According to HSE06, iridium at an interstitial site in 4H-carborundum (4H polytype, charge +2, spin 1/2, about Cs symmetry, nucleus: Si with 4 C at 1.85 to 1.94 Å, 2.68 Å from the atom with the most spin) (remark: this charge is never the stable one; sensitive to the k-mesh; the isotropic part lacks core polarization) has an A_iso(²⁹Si) of -25.2 MHz and a ²⁹Si anisotropic HFCC A_aniso (A∥ = A_iso + 2A_aniso) of -1.42 MHz.